First-principles data

Ni2Mg (#194)
functional: r²SCAN
maximum magnetic moment on an individual atom: 0.52 Bohr magnetons
J_s: 0.22 T
abs((N_↑ − N_↓)/(N_↑ + N_↓)) at E_F: 57 %
ferromagnetic stabilization energy relative to the lowest competing magnetic order: 2 meV per magnetic atom